First-principles data

Formula	Space group	Case	Theory	Calculated electronic band gap [eV]
AuSn2Bi3	Cc	-	HSE06	0.00
BeCdSe2	P-4m2, no. 115	-	evGW0@r²SCAN	2.72
Ti2WNi	Fm-3m, no. 225	+1.5% [001] uniaxial strain	HSEsol+SOC	0.00
CdZn2S2Se	C222, no. 21	-	TASK	2.22
InGaAl3Sb5	Imm2	-	r²SCANh	1.40
Ca2Al3GaTe8	Pm	-	PBEsol+D3	1.02
AlSc2Zr	P4/mmm, no. 123	-	HSE06	0.00
Cs2RbCl3	P-3m1, no. 164	-	HSE06	6.15